Simulation summary

Formula  Symmetry  Method  Result
tetragonal Zn2AgSc2  #127  r2SCAN meta-GGA  electrons per atom (filled shells, Sc 3d) 2.1; band centre from the Fermi level (filled shells, Sc 3d) -1.43 eV; electrons per atom (filled shells, Ag 4d) 9.8; band centre from the Fermi level (filled shells, Ag 4d) -4.90 eV; electrons per atom (filled shells, Zn 3d) 9.9; band centre from the Fermi level (filled shells, Zn 3d) -7.36 eV
orthorhombic MoNbC  #43  r2SCAN meta-GGA  electrons per atom (filled shells, Nb 4d) 4.1; band centre from the Fermi level (filled shells, Nb 4d) -3.03 eV; electrons per atom (filled shells, Mo 4d) 5.0; band centre from the Fermi level (filled shells, Mo 4d) -3.10 eV; electrons per atom (filled shells, C 2p) 3.2; band centre from the Fermi level (filled shells, C 2p) -4.81 eV
triclinic BiCeSrBaO6  #2  r2SCAN meta-GGA  electrons per atom (filled shells, Bi 6s) 1.4; band centre from the valence band top (filled shells, Bi 6s) -9.26 eV; electrons per atom (filled shells, Bi 6p) 1.2; band centre from the valence band top (filled shells, Bi 6p) -4.69 eV; electrons per atom (filled shells, O 2p) 5.0; band centre from the valence band top (filled shells, O 2p) -2.92 eV
orthorhombic AlRuCe  #62  r2SCAN meta-GGA  electrons per atom (filled shells, Al 3p) 1.8; band centre from the Fermi level (filled shells, Al 3p) -2.66 eV
RbInNpCl6  P42nm  r2SCAN+U  electrons per atom (filled shells, Np 5f) 3.8; band centre from the valence band top (filled shells, Np 5f) -1.44 eV; electrons per atom (filled shells, Cl 3p) 5.4; band centre from the valence band top (filled shells, Cl 3p) -2.23 eV
Y5In  Cmmm  r2SCAN meta-GGA  electrons per atom (filled shells, Y 4d) 2.0; band centre from the Fermi level (filled shells, Y 4d) -1.07 eV; electrons per atom (filled shells, In 5s) 1.2; band centre from the Fermi level (filled shells, In 5s) -5.58 eV; electrons per atom (filled shells, In 5p) 2.6; band centre from the Fermi level (filled shells, In 5p) -1.63 eV
PrPdSb2  P4/nmm  r2SCAN+rVV10  electrons per atom (filled shells, Pr 5d) 2.3; band centre from the Fermi level (filled shells, Pr 5d) -2.48 eV; electrons per atom (filled shells, Pd 4d) 9.4; band centre from the Fermi level (filled shells, Pd 4d) -3.24 eV; electrons per atom (filled shells, Sb 5s) 1.6; band centre from the Fermi level (filled shells, Sb 5s) -9.48 eV
triclinic C5H5ON3  #2  r2SCAN+rVV10  electrons per atom (filled shells, N 2p) 3.6; band centre from the valence band top (filled shells, N 2p) -4.38 eV
tetragonal Bi2LaLi  #129  r2SCAN+rVV10  electrons per atom (filled shells, La 5d) 2.1; electrons per atom (filled shells, La 4f) 0.2; band centre from the Fermi level (filled shells, La 4f) -0.97 eV; electrons per atom (filled shells, Bi 6s) 1.7; band centre from the Fermi level (filled shells, Bi 6s) -10.30 eV; electrons per atom (filled shells, Bi 6p) 3.6
cubic Fe4VSc  #216  r2SCAN meta-GGA  electrons per atom (filled shells, Sc 3d) 2.0; band centre from the Fermi level (filled shells, Sc 3d) -2.23 eV; electrons per atom (filled shells, V 3d) 3.8; band centre from the Fermi level (filled shells, V 3d) -2.16 eV; electrons per atom (filled shells, Fe 3d) 6.8; band centre from the Fermi level (filled shells, Fe 3d) -2.66 eV
Tl2SeS4  C2/m  r2SCAN+rVV10  electrons per atom (filled shells, Tl 6s) 1.9; band centre from the valence band top (filled shells, Tl 6s) -4.76 eV; electrons per atom (filled shells, Tl 6p) 1.0; electrons per atom (filled shells, Se 4p) 3.8; band centre from the valence band top (filled shells, Se 4p) -3.79 eV; electrons per atom (filled shells, S 3p) 4.3
FrInBi2  C2/c  r2SCAN+rVV10  electrons per atom (filled shells, In 5s) 1.2; band centre from the Fermi level (filled shells, In 5s) -5.44 eV; electrons per atom (filled shells, In 5p) 1.9; electrons per atom (filled shells, Bi 6s) 1.8; band centre from the Fermi level (filled shells, Bi 6s) -10.80 eV; electrons per atom (filled shells, Bi 6p) 3.5
Sc4V2In3N3  C2/c  r2SCAN meta-GGA  electrons per atom (filled shells, Sc 3d) 1.7; band centre from the Fermi level (filled shells, Sc 3d) -2.70 eV; electrons per atom (filled shells, V 3d) 3.7; band centre from the Fermi level (filled shells, V 3d) -1.82 eV; electrons per atom (filled shells, In 5s) 1.2; band centre from the Fermi level (filled shells, In 5s) -5.52 eV
hexagonal Ga3RuSc3Ge2  #189  r2SCAN meta-GGA  electrons per atom (filled shells, Ga 4p) 2.3; band centre from the Fermi level (filled shells, Ga 4p) -3.72 eV; electrons per atom (filled shells, Ge 4s) 1.3; band centre from the Fermi level (filled shells, Ge 4s) -9.17 eV; electrons per atom (filled shells, Ge 4p) 3.2; band centre from the Fermi level (filled shells, Ge 4p) -3.24 eV
tetragonal MnKAs  #129  r2SCAN+rVV10  electrons per atom (filled shells, K 3p) 6.0; band centre from the valence band top (filled shells, K 3p) -14.84 eV; electrons per atom (filled shells, Mn 3d) 5.5; band centre from the valence band top (filled shells, Mn 3d) -2.95 eV; electrons per atom (filled shells, As 4s) 1.7; band centre from the valence band top (filled shells, As 4s) -10.44 eV
monoclinic Ga3RbBr8  #12  r2SCAN+rVV10  electrons per atom (filled shells, Rb 4p) 6.0; band centre from the valence band top (filled shells, Rb 4p) -9.74 eV; electrons per atom (filled shells, Ga 4s) 1.3; band centre from the valence band top (filled shells, Ga 4s) -4.74 eV; electrons per atom (filled shells, Ga 4p) 1.3; electrons per atom (filled shells, Br 4p) 5.3